When thermal ALD of Ru on Ru(0001) from Ru(EtCp)2, then HCOOH (doses: 10 Pa for 2 s then 100 Pa for 10 s, with 5 s purges) is calculated with a mean-field microkinetic model on r2SCAN+rVV10//rev-vdW-DF2 (worse than guessing on published processes) (remark: this model missed its lab check; the model has no sink for the precursor's carbon, so any that stays limits growth; self-limited growth, with solid C favoured), the net Ru deposition per ALD cycle at 400 °C is 0.66 atoms/nm².

When thermal ALD of RuSi using Ru3(CO)12 followed by SiH3Cl on Ru/Si-terminated CsCl-type RuSi(110) (doses: 10 Pa for 2 s then 100 Pa for 10 s, with 5 s purges) is calculated with a mean-field microkinetic model on rev-vdW-DF2 (worse than guessing on published processes) (remark: this model missed its lab check; growth from the precursor alone may be false; the model has no sink for the precursor's carbon, so any that stays limits growth; saturation is unsure, as dense layers rebuild the surface; unlimited, CVD-like growth from an endless supply of gas, off the film's composition, with solid C favoured), the net Ru deposition per ALD cycle at 100 °C is 0.70 atoms/nm², the net Si deposition per ALD cycle at 100 °C is 0.00 atoms/nm², the net Ru deposition per ALD cycle at 200 °C is 460 atoms/nm², the net Si deposition per ALD cycle at 200 °C is 0.00 atoms/nm², the net Ru deposition per ALD cycle at 400 °C is 140000 atoms/nm² and the net Si deposition per ALD cycle at 400 °C is 210000 atoms/nm².